| Formula | Symmetry | Case | Functional | Remark | Result |
|---|---|---|---|---|---|
| the aqueous cleavage of the Ga-P bond of Ga(OH)2(H2O)-PH2 (a cluster model of GaP) by H3PO4 | - | 2 further explicit waters, etchant at 1 mol/L, a path on which the metal first binds the new group | B3LYP-D4/C-PCM | this method missed its lab check; the metal has fewer neighbors than in many solids, so may react far more easily than its film; the metal may hold too few waters; ωB97M-V's barriers on metals are below measured ones | Gibbs energy rise at 25 °C (between the two points that set ωB97M-V's barrier) 57.0 kJ/mol |
| Sr/Nb co-doped tetragonal HfO2 (P42/nmc) with 3.12% Sr and 6.25% Nb on the cation sites | - | zero stress, one Hf29Nb2SrO64 special quasirandom structure (SQS) | r2SCAN meta-GGA | not checked against measurements; the tetragonal cell is distorted, and is tetragonal only on average | mean optical permittivity 4.81 |
| monolayer PtSe2 on a polar monolayer of CuBiP2Se6 | - | √3×√3 on 1×1 cells, rotated by 30°, the polar layer strained to fit, the polar layer's dipole away from PtSe2, which lies on its side without the Cu | rev-vdW-DF2 | not checked against measurements; sensitive to the choice of valence shells | interlayer binding energy 19.21 meV/Å²; interlayer spacing between the facing atomic planes 3.080 Å |
| arsenic triselenide | C2/m | Re replacing As, Wyckoff letter i, multiplicity 4, bonded to 6 Se, mean bond length 2.68 Å | r2SCAN+rVV10 | the spin is unsure | unpaired electrons (charge +2) 2; unpaired electrons (charge +1) 3; unpaired electrons (charge -1) 1; local moment on the Re atom (charge +2, in its PAW sphere) 1.37 μB; local moment on the Re atom (charge +1, in its PAW sphere) 2.00 μB; local moment on the Re atom (charge -1, in its PAW sphere) 0.68 μB |
| a-InZnO (In:Zn = 5:1) | - | O atom (bonded to 3 In; 1.64 Å from the defect) at interstitial H (charge -1; as a hydroxyl; nearest metals In at 2.6 Å, In at 2.8 Å, In at 2.8 Å, In at 2.8 Å and In at 2.8 Å) | r2SCAN meta-GGA | such values missed their lab check; a learned potential made the glass; it may ionize in a larger cell; metals trap two of the electrons, and in HSE06 such forms are almost never as stable as charge +1; includes a lasting rearrangement of the glass | quadrupole coupling C_Q of ¹⁷O 3.54 MHz; field-gradient asymmetry η 0.48 |
| inward diffusion of Cl at the Al-terminated θ-CuAl2(001) surface | - | 1.4 Cl atoms/nm², from its most stable site up to 2.15 Å deep to that 2.15 to 5 Å deep | BEEF-vdW + harmonic transition-state theory on rescaled rev-vdW-DF2 geometries and vibrations | not checked against measurements | log10 of the rate constant in s⁻¹ (200 °C) 5.7; log10 of the rate constant in s⁻¹ (300 °C) 6.9; log10 of the rate constant in s⁻¹ (400 °C) 7.8 |
| amorphous SiO2 with 4.1 OH per nm² | - | band of the Si-O stretch of OH bonded to Si (mixed with the motion of the slab's own bonds; bend of OH bonded to Si; 5 modes per cell) at the reacting site before the step O-H* + HfCl4 → O-HfCl3* + HCl, 1.5 nm² cell | r2SCAN+rVV10 | not checked against measurements; one small patch, and a learned potential made the glass | infrared intensity (per cell, field normal to the surface) 270 km/mol |
| amorphous Si3N4 with 4.3 NH2 and 4.3 NH per nm² | - | etch step (*N)3Si(NH2) + HF(g) + NH3(g) → (*N)2SiF(NH2) + *NH + NH3(g) (HF breaking the Si-N back bond, with NH3 as the proton's relay), at the Si that starts bonded to N at 1.73, N at 1.73, N at 1.79 and N at 1.79 Å, whose 1.79 Å bond breaks, 1.16 nm² cell | rev-vdW-DF2//r2SCAN+rVV10 | not checked against measurements; its edge-sharing tetrahedra may be unusually reactive; one patch of a glass that a learned potential made; one site of one small amorphous model; other bonds change too; the product has a lower form; the surface is metastable, as it has a lower form | reaction energy (from the separated reactants to the separated products) -0.34 eV; reaction energy (from the separated reactants to the adsorbed products, before desorption) -0.64 eV |
| ferroelectric orthorhombic hafnium oxide | - | F replacing O complexed with F replacing O, charge +1, spin 1/2, on the O site with 3 Hf at a mean 2.10 Å and the O site with 3 Hf at a mean 2.10 Å, about C1 symmetry, nucleus: F with 3 Hf at 2.17 to 2.34 Å, part of the defect, 2.17 Å from the atom with the most spin | HSE06 hybrid DFT | this charge is never the stable one; the electron may be partly the host's own | net spin on the atom (in its Voronoi cell) 0.008 electrons |
| 4H-silicon carbide | - | Mg replacing Si complexed with B replacing C, most stable geometry for each charge state | r2SCAN meta-GGA | the pair may not be bound; not checked against measurements | lowest principal value of the elastic dipole (positive if it expands the crystal) (charge -3, Fermi level at the valence band top) 17.0 eV; middle principal value of the elastic dipole (positive if it expands the crystal) (charge -3, Fermi level at the valence band top) 17.0 eV; highest principal value of the elastic dipole (positive if it expands the crystal) (charge -3, Fermi level at the valence band top) 21.9 eV |
| bare a-Al2O3 | - | etch step *OH + *OH → *O + H2O(g) (H2O forming from OH and a neighbouring OH; once the site has reacted with 2 HCl), reactive O starting with H, Al, Al, Al neighbours at 0.97, 1.85, 1.88, 2.40 Å, losing its 0.97 Å bond, 1.11 nm² simulation cell | r2SCAN+rVV10 | not checked against measurements; one patch of a glass that a learned potential made; the initial surface may have a lower form | reaction energy (to the separated products) 2.10 eV; reaction energy (to the adsorbed products, before desorption) 1.24 eV |
| a-InGaO (In:Ga = 1:2) | - | O atom (neighbours Ga at 1.93 Å (which has 5 O), Ga at 2.04 Å (5 O), In at 2.28 Å (6 O), In at 2.32 Å (6 O)), defect-free, melt-quenched sample 4 | HSE06 ΔSCF on r2SCAN geometries | not checked against measurements; a learned potential made the glass | core-level O 1s binding-energy shift (relative to its element's mean in the defect-free film) 0.39 eV |